Computed values

formula, symmetry, theory, remark, maximum zone-center phonon frequency (no LO-TO splitting) [cm-1]
Pd4NiAu, P4/mmm, MACE-MPA-0 (machine-learned potential), without LO-TO splitting, 217